Calculated properties

- strontium nickel niobate (Sr3NiNb2O9) in P-3m1, No. 164: PBE+U ΔEf -3.0 eV per atom
- Al3Ga2P4As in R3m, No. 160: PBE+D3(BJ) calculated band gap 1.2 eV